At the SevenNet-l3i5 (machine-learned potential) level, the (10-11) surface of GaAlO3 (R-3) (8.1 Å film) shows an E_surf of 1.57 J/m^2.
According to GGA-PBEsol, GdLiSe2(11-20) (R-3m) (6.1 Å film) has an E_surf of 0.91 J/m^2.
At the DFT-LDA level, beta-zirconium monosilicide(001) (Cmcm) (13.2 Å film) (remark: doubtful: it includes the strain energy of another functional's geometry) shows an E_surf of 2.11 J/m^2.
According to PET-OMat-S (machine-learned potential), AsGa3P2(11-20) (P3m1) (7.8 Å film) has an E_surf of 0.65 J/m^2.
At the GGA-PBEsol level, HfSi4Ti(010) (Amm2) (5.4 Å film) shows an E_surf of 2.26 J/m^2.
According to r²SCAN, HfO4Sn(100) (Cmmm) (16.9 Å film) has an E_surf of 1.23 J/m^2.
According to r²SCAN, LaNiSi(100) (I4_1md) (4.2 Å film) has an E_surf of 1.34 J/m^2.
According to SevenNet-l3i5 (machine-learned potential), palladium diselenide(010) (Pa-3) (6.3 Å film) has an E_surf of 0.03 J/m^2.
At the PBEsol+D3(BJ) level, AlInO3(001) (C2/m) (11.7 Å film) (remark: doubtful: it includes the strain energy of another functional's geometry) shows an E_surf of 1.86 J/m^2.
At the PET-OMat-S (machine-learned potential) level, Cd2Ni3Sn2(001) (C2/m) (9.8 Å film) shows an E_surf of 0.77 J/m^2.
At the PET-OMat-S (machine-learned potential) level, Si4TaW(100) (Cmmm) (9.1 Å film) shows an E_surf of 1.97 J/m^2.
At the GGA-PBEsol level, AuRbS(100) (Cmcm) (16.5 Å film) shows an E_surf of 0.19 J/m^2.
According to GGA-PBE, N2NbTa(11-20) (P-6m2) (7.4 Å film) (remark: doubtful: it includes the strain energy of another functional's geometry) has an E_surf of 2.60 J/m^2.
According to MACE-MPA-0+D3(BJ) (machine-learned potential), the (110) surface of Na2LiGaAs2 (Cmce) (9.2 Å film) has an E_surf of 0.79 J/m^2.
At the EAM (force field) level, Mo2W3(100) (C2/m) (19.5 Å film) shows an E_surf of 3.01 J/m^2.
At the PBE+D3(BJ) level, MgSSeZn(11-20) (R3m) (10.0 Å film) (remark: doubtful: it includes the strain energy of another functional's geometry) shows an E_surf of 0.68 J/m^2.